Simulation summary

Crystal	Symmetry	Theory	Result
triclinic BeInAlSeS3	P1	DFT-PBEsol	enthalpy of formation -0.85 eV atom⁻¹
trigonal TaW4Nb intermetallic	P-3m1	DFT-HSE06	mean density of states in a window of roughly ±0.2 eV centred on E_F 0.391 states/eV per atom